Formula, Space group, System, Method, Remark, Density of states N(E) averaged over approximately EF ± 0.2 eV [states/eV per atom]
Ge2MnNi2, "Cmcm, #63", -3% biaxial strain in the (100) plane, SCAN, doubtful, 1.299